formula, symmetry, case, functional, highest principal refractive index n_max (λ → ∞), Wemple–DiDomenico oscillator energy [eV]
AlLiP2S6, P-31c, -, "r²SCAN with the gap of HSE06, with independent particles", 2.54, 6.7
TaBO4, I41/amd, gap: G0W0, "r²SCAN with the gap of G0W0@r²SCAN, with independent particles", 2.11, 10.8